First-principles data

We ran HSE06 on tetragonal Cl1 Cs2 F5 Na1 V1 (I4mm) (AFM, alternating (101) planes) and found that its magnetization M is 0.00 μ_B/atom. When trigonal Co5 Ge1 (P$\bar{3}$m1) (under 10 GPa) is calculated with r2SCAN, the electronic density of states near the Fermi level (within about 0.2 eV) is 0.910 states/eV per atom, the spin polarisation in the vicinity of the Fermi level is -67.07 % and the maximum site-projected spin moment is 2.035 μ_B. We ran r²SCAN-L on monoclinic Ac1 Bi1 K2 Se4 (P2/m) and found that its calculated direct gap E$_g$,dir is 2.091 eV. When β1-trinickel silicide ((110)-plane biaxial strain: -2%) is calculated with HSE06, the calculated band gap is 0.00 eV. Experimentally, unstrained Ni3Si (Pm-3m) has a band gap of 0 eV (metallic, no gap). We ran PET-OMat-S (machine-learned potential) on orthorhombic Al1 Mo5 W3 (Imm2) and found that its formation energy per atom is -0.03 eV atom⁻¹. When orthorhombic Ca1 Ge1 La1 Sn1 (Amm2) is calculated with HSE06, the mean atomic volume is 28.6 Å³/atom. When monoclinic Ge2 H4 O2 S1 Se1 (Pc) (under 2 GPa) is calculated with HSE06+D3, the calculated direct gap E$_g$,dir is 3.805 eV and the directional harmonic mean hole mass ⟨1/m$_h$*⟩⁻¹ is 0.989 mₑ. We ran SOGGA on tetragonal Pb1 Se4 Sn2 Zn1 (P4mm) and found that its electronic density of states near the Fermi level (within about 0.2 eV) is 0.123 states/eV per atom. We ran HSE06 on Cs2Rh2NiS4 (Fmmm) and found that its maximum site-projected spin moment is 0.763 μ_B. When trigonal Al4 As3 B2 N3 (P3m1) is calculated with PBEsol, the electronic density of states near the Fermi level (within about 0.4 eV) is 0.187 states/eV per atom. When trigonal Ag2 Cr1 O2 (P$\bar{3}$m1) (120° spin spiral) is calculated with LDA, the magnetization M is 0.00 μ_B/atom. When rhombohedral Ge2 Ir1 Pt1 Si2 (R$\bar{3}$m) (keeping the IrNiGe$_2$Si$_2$ lattice) is calculated with LDA, the electronic density of states near the Fermi level (within about 0.2 eV) is 0.198 states/eV per atom. We ran HSE06 on trigonal Al3 Ni1 Pt1 (P3m1) and found that its incompressibility is 152 GPa. We ran PBEsol+SOC on tetragonal Al1 Co1 Ru2 (P4/mmm) and found that its magnetization M is 0.45 μ_B/atom. We ran PBEsol on orthorhombic Cu2 In1 Rh1 (Pmm2) and found that its electronic density of states near the Fermi level (within about 0.2 eV) is 0.445 states/eV per atom, its modulus of rigidity (Hill average) is 55.14 GPa, its VRH Young's modulus is 147.6 GPa, its Poisson's ratio ν$_H$ in the Hill approximation is 0.338, its longitudinal sound speed in the polycrystalline material is 4.729 km/s and its polycrystalline transverse sound velocity is 2.340 km/s. When trigonal Nb1 Ta5 (P$\bar{3}$m1) is calculated with MACE-MPA-0 (machine-learned potential), the incompressibility is 193 GPa.